{"compound": "FeCo4Al3", "space_group": "P4/mmm", "system": "(104) surface", "method": "RPBE", "surface formation energy [J/m^2]": 2.00}
{"compound": "CuHf₁₅O₃₂", "space_group": "P1", "system": "(2-10) face", "method": "DFT (r2SCAN)", "remark": "may be polar", "surface formation energy [J/m^2]": 1.45}
{"compound": "AgCd₂InSe₄", "space_group": "I-42m", "system": "(102) face", "method": "r2SCAN+rVV10", "surface formation energy [J/m^2]": 0.49}
{"compound": "TiW₇", "space_group": "P4/mmm", "system": "(201) face", "method": "DFT (r2SCAN)", "surface formation energy [J/m^2]": 3.70}
{"compound": "NiAs-type AuSn", "system": "(20-21) face", "method": "DFT (r2SCAN)", "surface formation energy [J/m^2]": 0.66}
{"compound": "CaSc16Al47", "space_group": "I4/mmm", "system": "(211) surface", "method": "DFT (r2SCAN)", "remark": "perhaps lowered by a distortion", "surface formation energy [J/m^2]": 1.40}
{"compound": "ZrNiAl-type LaPtSn", "system": "(21-31) face", "method": "DFT (r2SCAN)", "surface formation energy [J/m^2]": 1.05}
{"compound": "BaAuZn2Ge", "space_group": "I4mm", "system": "(001) surface", "method": "DFT (r2SCAN)", "surface formation energy [J/m^2]": 0.85}